According to PBEsol, the Ge_In defect (site 2 of 2) in La₉In₃O₂ in P-3m1, No. 164 (on 1 of 6 sublattice sites) has a substitution energy of -0.09 eV.
According to PBEsol, the neutral Va_La defect in Ba₂La₄As₃N₂ in I4/mmm, No. 139 (33-atom simulation cell) has a density of states within about 0.4 eV of the Fermi level of 0.106 states/eV per atom.
At the r2SCAN+rVV10 level, the (100) surface of Cs2RbMnO4 in Imm2 (12.5 Å film) shows a magnetic moment of 0.25 μB per atom.
At the ωB97X level, a Cu-on-B substitution in wurtzite BN (1 in 24) (remark: doubtful: the run may have ended in a false, metastable or unconverged electronic or spin state) shows a theoretical widest gap near the Fermi level of 4.885 eV and a theoretical gap between filled and empty levels of 0.000 eV. As measured, undoped BN (hexagonal, P63/mmc) has a band gap of 5.97 eV (single crystal).